Mg2MoSe8W [C2] / vdW-DF-cx (remark: doubtful: the cell and its end members may not have kept one structure) / energy relative to the composition-weighted average of MgWSe4 and MgMoSe4 in their C2/c forms: -0.263 meV per atom